r2SCAN on PBEsol geometries run on Ru in P6_3/mmc, hexagonal, substitutional Cu on the Ru site at a prismatic ⟨a⟩ edge dislocation, 1/3⟨11-20⟩(1-100) slip system, line direction ξ = [0001], 1 defect per 8.5 Å of line length (remark: this method missed its lab check in other metals) finished: segregation energy to the dislocation, sign chosen so that positive means attraction = 0.81 eV